First-principles data

When tetragonal Ca2FeO3Br (No. 129) is calculated with PBEsol+DMFT at 600 K, the proportion of states on the magnetic ions at that gap's poorer edge is 57 %.

When cubic K2MnCl6 (No. 225) (double counting: following, kelvin: 600) is calculated with PBEsol+DMFT at 600 K, the proportion of states on the magnetic ions at that gap's poorer edge is 13 %.